Calculated properties

[DFT-r2SCAN] Sb in place of Si at the coincidence heterointerface of tetragonal MoSi₂(110) and N-terminated 2H (wurtzite) AlN(000-1), 1 solute per 0.71 nm², 4:9 surface unit cell match, twist angle 0.1°, AlN strain -2.8% and -3.1% (remark: not checked against measurements; an idealized interface, with no sites tried inside the AlN; may depend strongly on the coverage; the conductor would break within itself first; the fracture surfaces are metastable; includes a transfer of charge that parted faces wouldn't have): surface segregation energy from a substitutional site in bulk MoSi₂ to the AlN fracture surface (negative if favorable) = -5.25 eV